Calculated properties

Crystal  Space group  System  Method  Remark  Result
rhombohedral Pt3Te8  #148  (0001) surface plane, 3.6 Å film  rVV10  doubtful: it includes the strain energy of another functional's geometry  surface energy per unit area 0.5 J m-2
monoclinic Rb2ZnAsH  #11  -  GW (G0W0 from r2SCAN)  -  calculated maximum bandgap in the neighbourhood of the Fermi energy 2.658 eV; calculated HOMO-LUMO gap 2.658 eV
cubic HfZrMnFe  #216  -  GGA-PBEsol  -  electronic density of states near the Fermi level (within about 0.4 eV) 0.985 states/eV per atom; spin polarization near E_F -23.57 %; largest local magnetic moment (spin contribution) 0.355 μB
orthorhombic KCaClBr2  #63  -  SevenNet-0 (machine-learned potential)  -  lowest optical phonon frequency at Γ (imaginary shown as negative) 34.91 cm⁻¹
rhombohedral CaMgSc2Zn4  #166  (10-10) surface plane, 4.1 Å film  HSE06  -  calculated VBM–CBM gap 0.0 eV
tetragonal Ni5CuAl4  #123  (101) surface plane, 11.3 Å film  optPBE-vdW  doubtful: it includes the strain energy of another functional's geometry  surface energy per unit area 2.2 J m-2
monoclinic Ga4S3Te3  #8  2D sheet, 1 layer  rVV10  -  E_form -0.3 eV atom⁻¹
tetragonal CrAu6In  #123  -  PBEsol+DMFT  not the ground state  maximum long-time d-shell magnetic moment in the paramagnetic phase 4.509 μB; max. d-shell μ_inst 4.567 μB
tetragonal SrRuAgP  #129  (100) surface plane, 6.0 Å film  LDA  -  WF 4.0 eV
monoclinic KHgS  #12  -  r²SCAN  -  unit cell dimension a 11.04 Å; unit-cell edge length b 4.276 Å; lattice constant c 7.317 Å; ρ_calc 5.313 g/cc; mean nearest-neighbour (NN) spacing 2.848 Å; conventional-cell β 100.6 deg
monoclinic Ag3TeS3  #11  -  r2SCAN+SOC  -  average volume per atom 23 A^3/atom
rhombohedral In5P3As2  #166  -  BEEF-vdW  -  electronic density of states near the Fermi level (within about 0.2 eV) 0.488 states/eV per atom
monoclinic Ga2AlNAs2  #8  (010) surface plane, 5.6 Å film  HISS  doubtful: it includes the strain energy of another functional's geometry  surface energy per unit area 0.8 J m-2
orthorhombic Ga2AlN3  #20  (110) surface plane, 12.7 Å film  HSE06  -  IP 6.2 eV
AgCu3Al3  R3m  (11-20) surface, 5.5 Å film  r²SCAN  doubtful: the cells may differ in a second way, such as a distortion that only some of them made, so their differences needn't come from the stated change  mean nearest-neighbour (NN) spacing 2.507 Å; slab thickness between the outermost nuclei 4.336 Å; shortest nearest-neighbor distance 2.376 Å
Hf4Co7Ge6  Im-3m  V substituting for Co (6-fold site), 1 in 14  HSEsol  -  electronic density of states near the Fermi level (within about 0.4 eV) 0.287 states/eV per atom
trigonal Ga3Al2BAs6  #156  Ge dopant on an Al site (site 1 of 2), 1 in 6  r²SCAN  -  unit cell dimension a 3.927 Å; lattice constant c 19.31 Å; average distance from the dopant site to its 4 nearest neighbors 2.486 Å; lattice volume change on a per-atom basis 0.662 %
Pb3SnS4  R-3m  (10-10) surface, 4.8 Å film  HSE06  -  mean nearest-neighbour (NN) spacing 2.631 Å; slab thickness between the outermost nuclei 3.364 Å; shortest nearest-neighbor distance 2.534 Å
Mg4Zr4ZnCd  Cmmm  -  MACE-MPA-0 (machine-learned potential)  -  G_Hill 28.20 GPa; Hill Young's modulus E_H 73.46 GPa; ω_max(Γ) of the simulation cell 238.6 cm⁻¹; mixing energy relative to Mg2Zr2Zn and Mg2Zr2Cd in the I4/mmm structure 14.31 meV per atom; Poisson's ratio from the Hill-averaged bulk and shear moduli 0.302; longitudinal wave speed c_L in a polycrystal 4.462 km s⁻¹
cubic RbKMnF6  #216  (110) surface plane, 5.9 Å film  HSE06  -  magnetization M 0.3 μB/atom
tetragonal Na4NpO5  #87  neutral vacant O site (6-fold site), 30-atom cell, from the pure elements  MACE-MPA-0 (machine-learned potential)  -  formation energy 5.0 eV
Y2Ir3GaSi4  P-4m2  Cd substituting for Ga, 1 in 4  r2SCAN-L  -  electronic density of states near the Fermi level (within about 0.4 eV) 0.459 states/eV per atom
rhombohedral Ag4Al3  #160  -  r²SCAN  -  unit cell dimension a 2.920 Å; lattice constant c 47.21 Å
tetragonal AgCuHgSiSe4  #82  Cd dopant on a Hg site, 1 in 4  r²SCAN  -  unit cell dimension a 5.860 Å; lattice constant c 11.21 Å; average distance from the dopant site to its 4 nearest neighbors 2.695 Å; lattice volume change on a per-atom basis -0.117 %
hexagonal WRh3  #194  Ca dopant on a W site, 1 in 6  HSE06  -  electronic density of states near the Fermi level (within about 0.4 eV) 0.529 states/eV per atom
orthorhombic molybdenum disilicide  #62  -  HSE06  -  electronic density of states near the Fermi level (within about 0.4 eV) 0.065 states/eV per atom
orthorhombic BeZnTe2  #33  (010) surface plane, 12.4 Å film  HSE06  -  electron affinity (EA) 2.9 eV
hexagonal LaPdAs  #194  (11-20) surface plane, 8.7 Å film  GGA-PBEsol  -  surface energy per unit area 1.3 J m-2
tetragonal TaMo3  #123  -  r2SCAN+SOC  -  electronic density of states near the Fermi level (within about 0.4 eV) 0.501 states/eV per atom
orthorhombic TiMoAl2  #44  (010) surface plane, 10.5 Å film  HSE06  -  electronic density of states near the Fermi level (within about 0.2 eV) 0.463 states/eV per atom
rhombohedral Ni2CuAl5  #160  (11-20) surface plane, 5.6 Å film  r²SCAN  -  calculated VBM–CBM gap 0.0 eV
tetragonal BaMnNiP2  #119  Cd dopant on a Mn site, 1 in 5  r²SCAN  -  energy of substitution 1.7 eV